Simulation summary

A Zn atom (bonded to 4 O; 2.48 Å from the defect) at interstitial H (charge -1; as a hydroxyl; nearest metals Zn at 2.4 Å, Zn at 2.4 Å, Zn at 2.5 Å, Ga at 2.8 Å and In at 3.0 Å) in a-In–Ga–Zn–O with cation ratio In:Ga:Zn = 1:1:2 was studied in HSE06 on r²SCAN geometries (remark: such values missed their lab check; a learned potential made the glass; it may ionize in a larger cell; metals trap two of the electrons, and in HSE06 such forms are almost never as stable as charge +1), where its C_Q (e²qQ/h) of ⁶⁷Zn equals 9.2 MHz. Within LAK on r²SCAN geometries, a Zn atom (bonded to 4 O; 2.81 Å from the defect) at an O vacancy holding one H (charge -1; as H on metal; the missing O was bonded to 4 Zn; nearest metals Zn at 1.9 Å, Zn at 2.1 Å, Zn at 2.1 Å, Zn at 2.8 Å and Zn at 3.0 Å) in amorphous In-Ga-Zn oxide (In:Ga:Zn = 1:1:4) (remark: such values missed their lab check; a learned potential made the glass; it may ionize in a larger cell; metals trap two of the electrons, and in HSE06 such forms are almost never as stable as charge +1) is found to have a C_Q (e²qQ/h) of ⁶⁷Zn of 20.7 MHz. Within DFT-r2SCAN, a Zn atom (bonded to 4 O; 3.93 Å from the defect) at an O vacancy holding two H (charge +2; as one H on metal and a hydroxyl; the missing O was bonded to 2 Ga and 1 Zn; nearest metals Ga at 1.7 Å, Ga at 1.9 Å, In at 4.0 Å, Ga at 4.0 Å and Zn at 4.2 Å) in low-density amorphous InGaZnO4 (5.24 g/cm³) (remark: such values missed their lab check; a learned potential made the glass) is found to have a C_Q (e²qQ/h) of ⁶⁷Zn of 27.0 MHz and a ηQ of 0.73. A Zn atom (bonded to 3 O; 3.89 Å from the defect) at an O vacancy holding one H (charge +1; as H on metal; the missing O was bonded to 4 Zn; nearest metals Zn at 1.7 Å, Zn at 2.1 Å, Zn at 2.8 Å, Zn at 3.2 Å and Zn at 3.6 Å) in amorphous Ga-Zn-O with Ga:Zn = 1:5 was studied in LAK on r²SCAN geometries (remark: such values missed their lab check; a learned potential made the glass; includes a lasting rearrangement of the glass), where its C_Q (e²qQ/h) of ⁶⁷Zn equals 51.8 MHz. A Zn atom (bonded to 4 O at 1.91 to 2.00 Å) (the higher in coupling of 2 such) in a-In–Ga–Zn–O with cation ratio In:Ga:Zn = 3:1:2 (defect-free, quenched sample 1) was studied in LAK on r²SCAN geometries (remark: such values missed their lab check; a learned potential made the glass), where its C_Q (e²qQ/h) of ⁶⁷Zn equals 20.8 MHz. Within DFT-r2SCAN, a Zn atom (bonded to 5 O; 3.22 Å from the defect) at interstitial H (charge +1; as a hydroxyl; nearest metals Ga at 2.3 Å, Zn at 2.4 Å, Ga at 2.8 Å, In at 3.1 Å and Zn at 3.2 Å) in a-In–Ga–Zn–O with cation ratio In:Ga:Zn = 4:2:3 (remark: such values missed their lab check; a learned potential made the glass) is found to have a C_Q (e²qQ/h) of ⁶⁷Zn of -17.0 MHz and a ηQ of 0.44. A Zn atom (bonded to 4 O at 1.93 to 1.98 Å) (the lower in coupling of 2 such) in amorphous In-Zn-O with In:Zn = 1:3 (defect-free, quenched sample 2) was studied in DFT-r2SCAN (remark: such values missed their lab check; a learned potential made the glass), where its C_Q (e²qQ/h) of ⁶⁷Zn equals -12.7 MHz and its ηQ equals 0.74. Within HSE06 on r²SCAN geometries, a Zn atom (bonded to 4 O; 3.67 Å from the defect) at an O vacancy holding two H (charge 0; as two H on metals; the missing O was bonded to 2 Ga and 1 Zn; nearest metals Ga at 1.8 Å, Zn at 1.9 Å, Ga at 2.2 Å, Zn at 3.2 Å and Ga at 3.2 Å) in amorphous Ga-Zn-O with Ga:Zn = 1:1 (remark: such values missed their lab check; a learned potential made the glass) is found to have a C_Q (e²qQ/h) of ⁶⁷Zn of 9.5 MHz.